Simulation summary

Co replacing Al in corundum (Al₂O₃) was studied in r²SCAN, where its on-site magnetic moment of Co in the +1 charge state, integrated over the PAW sphere equals 0.91 Bohr magnetons, its on-site magnetic moment of Co in the -1 charge state, integrated over the PAW sphere equals 2.65 Bohr magnetons and its on-site magnetic moment of Co in the -2 charge state, integrated over the PAW sphere equals 1.88 Bohr magnetons.
Within r²SCAN, the Co interstitial in cubic AlP (remark: a lower state may be missing) is found to have an on-site magnetic moment of Co in the 0 charge state, integrated over the PAW sphere of 1.06 Bohr magnetons.